Simulation summary

| crystal | case | theory | remark | result |
|---|---|---|---|---|
| clean NiAl(110) | Xe atom (no bond to the surface) of reacted XeF2 (split into Xe (with no bond to the surface) and 2 × F (on Al)), areal coverage of 1.08 per square nanometer | r2SCAN on r2SCAN+rVV10 geometries | other products may be lower; the hole is probably overscreened in this small cell | Bader charge on Xe in the core-hole state, including the charge of the hole 0.88 e; Bader electrons gained by the adsorbate upon core-hole creation (overestimates the charge transfer) 0.20 |
| SiGe (F-43m) with C on 3.12% of the Si sites (7.3×10²⁰ cm⁻³) | ordered alloy, periodic array of neutral dopants, at the undoped r2SCAN lattice, no spin-orbit coupling | HSE06 on r2SCAN geometries | this method missed its lab check; other states lie between the host-like edges | calculated doped-minus-undoped band gap difference using the host-like band edges 0.001 eV |
| a 5-atom Ag cluster on bare α-Al2O3(0001) | lowest form found, unreacted with the surface | DFT (PBEsol) | the same calculation in r2SCAN+rVV10 missed its lab check; the flat form isn't level | binding energy per atom relative to isolated adatoms (positive = bound) 1.31 eV; single-atom removal energy, referenced to an isolated adatom on the surface 1.28 eV; ΔE per atom relative to bulk metal 1.11 eV; cluster binding energy per atom with respect to atoms in vacuum (> 0 if bound) 1.98 eV; fragmentation energy into adsorbed clusters of 3 and 2 atoms 1.24 eV |
| amorphous phase of In-Ga-Zn-O with 1:1:4 cation stoichiometry | O atom (bonded to 1 In and 3 Zn; 3.84 Å from the defect) at interstitial H (charge -1; as H on metal; nearest metals Zn at 1.7 Å, In at 1.8 Å, Zn at 2.6 Å, Ga at 3.2 Å and Zn at 3.2 Å) | HSE06 on r2SCAN geometries | such values missed their lab check; a learned potential made the glass; usually not the lowest form at this charge | C_Q(¹⁷O) 2.44 MHz |